Tl3InSc4O8 (Pm) / PBEsol / formation energy: -2.36 eV/atom